First-principles data

Calculations on the reaction B(C2H5)3(g) → B(C2H5)2* + C2H5* (dissociative adsorption; B(C2H5)2 goes to the N atom and C2H5 to the In atom) at two bonded surface atoms (bare In and bare N) on clean InN(10-10) surface (surface supercell of 1.61 nm²) with r2SCAN+rVV10 yield a B-N distance at the transition state (a bond that the reaction forms) of 1.61 Å, a C-In distance at the transition state (a bond that the reaction forms) of 2.40 Å, a B-C distance at the transition state (a bond that the reaction breaks) of 1.92 Å and a lower bound on the transition state's imaginary frequency of 185 cm-1.